DFT results

compound  symmetry  system  method  minimum Y–Se interatomic distance in charge state +1 [Å]  off-center distance of the Y dopant, charge state +1 [Å]
magnesium zinc selenide (MgZn3Se4)  P-43m  Y incorporated on the Mg sublattice, ordered alloy  HSE06  2.69  0.01